HSE gives the LuCu$_{2}$Si$_{2}$(100) surface (space group I4/mmm) (7.7 Å thick film) (remark: doubtful) a density of states within about 0.2 eV of the Fermi level of 0.326 states/eV per atom.
r²SCAN predicts that the Sc$_{2}$Hf$_{2}$Co$_{3}$(10$\bar{1}$1) surface (space group R$\bar{3}$m) (11.2 Å thick film) has a density of states within about 0.2 eV of the Fermi level of 0.613 states/eV per atom.
GGA-PBEsol predicts that the Y$_{2}$Zn$_{2}$Al(100) surface (space group P4/mbm) (6.9 Å thick film) has a density of states within about 0.2 eV of the Fermi level of 0.959 states/eV per atom.
GGA-PBEsol predicts that the PtAs(10$\bar{1}$0) surface (space group P6$_{3}$/mmc) (10.1 Å thick film) (remark: doubtful) has a density of states within about 0.2 eV of the Fermi level of 0.527 states/eV per atom.
r²SCAN gives the TiCo$_{3}$(100) surface (space group I4/mmm) (7.1 Å thick film) (remark: doubtful) a density of states within about 0.2 eV of the Fermi level of 0.720 states/eV per atom, a spin polarisation near the Fermi level of -42.04 % and a largest spin moment on one atom of 1.851 μB.
GGA-PBEsol predicts that the (0001) surface of VRh3 (space group P63/mmc) (6.4 Å film) has a density of states within about 0.2 eV of the Fermi level of 1.208 states/eV per atom.
SCAN+rVV10 gives the (110) surface of RhPt5 (space group P4/mmm) (7.8 Å film) (remark: doubtful) a density of states within about 0.2 eV of the Fermi level of 1.573 states/eV per atom.
LDA predicts that the BiAs$_{3}$(0001) surface (space group R$\bar{3}$m) (11.0 Å thick film) has a density of states within about 0.2 eV of the Fermi level of 0.180 states/eV per atom.
r2SCAN+D3(BJ) gives the Mg$_{8}$Au$_{3}$Sn$_{2}$(110) surface (space group Cmmm) (7.6 Å thick film) a density of states within about 0.2 eV of the Fermi level of 0.463 states/eV per atom.
HSE gives the (001) surface of BaIrAs2 (space group Cmcm) (6.8 Å film) a density of states within about 0.2 eV of the Fermi level of 0.606 states/eV per atom.
mBEEF gives Zn$_{3}$Al (space group P4/mmm) a density of states within about 0.2 eV of the Fermi level of 0.298 states/eV per atom.
HSE predicts that the WPt$_{2}$Ni$_{2}$(110) surface (space group C2/m) (9.5 Å thick film) has a density of states within about 0.2 eV of the Fermi level of 0.489 states/eV per atom.
GAM predicts that a (110) film of Y$_{3}$ScIn$_{4}$ (with a thickness of about 10 Å) has a density of states within about 0.2 eV of the Fermi level of 0.768 states/eV per atom.
GGA-PBEsol gives the TaPt$_{2}$Se$_{3}$Te$_{3}$(010) surface (space group Cm) (3.8 Å thick film) a density of states within about 0.2 eV of the Fermi level of 0.560 states/eV per atom.
rVV10 predicts that a sheet of Ta$_{3}$Te$_{2}$ (space group I4/mmm) (thickness of 2 layers) has a density of states within about 0.2 eV of the Fermi level of 0.494 states/eV per atom.
r²SCAN gives TiNb$_{2}$ (space group Cmcm) a density of states within about 0.2 eV of the Fermi level of 1.419 states/eV per atom.